Calculated properties

With PET-OMAD-S (machine-learned potential), we obtain for SnGeS2Se2 (C2) (remark: doubtful: it relaxed to a cell whose proportions differ from the given one's by over 8%) an E_f of -0.14 eV atom⁻¹.
Calculations on BaS3 (Aea2) with PBEsol+D3(BJ) yield an E_f of -1.26 eV atom⁻¹.
Calculations on CdZnPb2Bi4 (I-4) with PBEsol yield an E_f of 0.20 eV atom⁻¹.
Calculations on PtSnSe (Pca21) with PBEsol yield an E_f of -0.61 eV atom⁻¹.
Calculations on PbRuTeO6 (P312) with SevenNet-0 (machine-learned potential) yield an E_f of -1.10 eV atom⁻¹.
Calculations on FrCsAgInCl6 (F-43m) with r2SCAN yield an E_f of -1.67 eV atom⁻¹.
With SCAN+rVV10, we obtain for SiGeS4 (P21) an E_f of -0.62 eV atom⁻¹.
With optB88-vdW, we obtain for Sn7S2Se2Te3 (C2/m) (remark: doubtful: it includes the strain energy of another functional's geometry) an E_f of -0.42 eV atom⁻¹.